{"compound": "As4Hf2Ni2Pt2Zr", "space_group": "Pm", "method": "r2SCAN", "hafnium 5d occupation number per atom": 3.1, "centroid of the occupied Hf 5d PDOS (EF = 0) [eV]": -3.41, "zirconium 4d occupation number per atom": 3.1, "centroid of the occupied Zr 4d PDOS (EF = 0) [eV]": -3.23, "nickel 3d occupation number per atom": 8.9, "centroid of the occupied Ni 3d PDOS (EF = 0) [eV]": -2.40}
{"compound": "EuO7RaTa2", "space_group": "Immm", "method": "r2SCAN", "oxygen 2p occupation number per atom": 4.9, "centroid of the occupied O 2p PDOS (EF = 0) [eV]": -5.40}
{"compound": "C22H24CuN4O4", "space_group": "P-1", "method": "r2SCAN+rVV10", "⟨μ_spin(Cu)⟩ including induced moments [μB]": 1}
{"compound": "Y2Ir3Si4", "space_group": "Cmce", "method": "r2SCAN", "average Bader charge of Y [e]": 1.68, "average Bader charge of Ir [e]": -1.59, "average Bader charge of Si [e]": 0.35}
{"compound": "C4H10Cl2N6O4Zn", "space_group": "P21/c", "method": "r2SCAN+rVV10", "zinc 3d occupation number per atom": 10, "band center ε_3d − E_VBM of occupied Zn states [eV]": -3.88, "carbon 2p occupation number per atom": 1.7, "band center ε_2p − E_VBM of occupied C states [eV]": -6.36, "oxygen 2p occupation number per atom": 4.8, "band center ε_2p − E_VBM of occupied O states [eV]": -3.27}
{"compound": "AgCrO6Te", "space_group": "Cc", "method": "r2SCAN", "pressure coefficient of the band gap dE_g/dP [meV/GPa]": 15.4, "computed band-gap deformation potential dE_g/d ln V [eV]": -1.39, "computed direct band gap deformation potential ∂Eg,dir/∂ln V [eV]": -1.08, "log-log slope of magnetic moment versus volume": -0.26, "hydrostatic bulk modulus [GPa]": 90.3}
{"compound": "La8Sn5Bi", "space_group": "I-4", "method": "r2SCAN", "ωp [eV]": 1.23, "root-mean-square Fermi velocity [×10⁵ m/s]": 1.39, "ρλ [×10⁻¹⁶ Ω m²]": 50.4, "min. plasma freq. [eV]": 1.16, "maximum plasma frequency [eV]": 1.35, "resistivity scaling figure of merit ρλ for the best axis [×10⁻¹⁶ Ω m²]": 43.4}
{"compound": "AuGe2Sc2", "space_group": "P4/mbm", "method": "r2SCAN", "cell volume per atom [Å³ per atom]": 18}